HSE06 on r2SCAN geometries gives an H atom (neighbours Ga at 1.54 Å (which has 3 O), Zn at 2.23 Å (4 O); nearest O at 2.63 and 2.66 Å) at an O vacancy holding one H (charge 0; as H on metal; the missing O was bonded to 2 Ga and 1 Zn; nearest metals Ga at 1.6 Å, Zn at 2.1 Å, Ga at 2.8 Å, Ga at 3.1 Å and Ga at 3.2 Å) in gallium zinc oxide (amorphous, 5 Ga per 1 Zn) (remark: not checked against measurements; a learned potential made the glass; this form is never the stable one in HSE06) a ¹H a_iso of 4.7 MHz, a ¹H hyperfine coupling tensor principal component (smallest in magnitude) of 3.5 MHz, an intermediate-magnitude principal value of the ¹H hyperfine tensor of 3.9 MHz and a ¹H hyperfine coupling tensor principal component (largest in magnitude) of 6.7 MHz.

r2SCAN on r2SCAN+rVV10 geometries predicts that a Cl atom (bonded to 3 Ti of the surface; one of 2 alike) of reacted HfCl4 (split into Cl2Hf (on Ti) and 2 × Cl (on Ti)) on bare Ti(0001) surface (adsorption density 0.84 nm⁻²) (remark: other products may be lower) has a ground-state partial charge on Cl from Bader analysis of -0.78 e, a Q_Bader of Cl (final state, incl. core-hole charge) of -0.17 e and a Bader electrons gained by the adsorbate upon core-hole creation (overestimates the charge transfer) of 0.46.

ωB97M-V/SMD//B3LYP-D4 with 12 explicit outer waters and a learned potential's vibrations gives the aqueous conversion of [Bi(C6H6O7)(H2O)5]⁺ (dodecahedral, singlet, ligand bound by 1 alcohol OH and 2 carboxyl O, protonated at carboxyl O and coordinated alcohol O) to [Bi(C6H6O7)(H2O)3]⁺ (pentagonal pyramidal, singlet, ligand bound by 1 alcohol OH and 2 carboxyl O, protonated at carboxyl O and coordinated alcohol O) (balanced by liquid water; ligand, in any protonation state: citrate) (remark: not checked against measurements; unsure by about 10 kJ/mol) a Gibbs energy change under standard-state conditions at 25 °C of 16.0 kJ mol⁻¹.

HISS predicts that interstitial O near the interface of SiO2 on Si0.75Ge0.25(001) strained to Si (3.7 Å into the amorphous SiO2 from interface 2, bonded to 1 O + 1 Si at charge 0, bonded to 2 Si at charge -2) (remark: one site in one model; its depth differs with its charge; the same calculation in HSE06 missed its lab check) has a Fermi level position above the Si0.75Ge0.25 VBM where the stable charge state changes between 0 and -1 of 0.03 eV.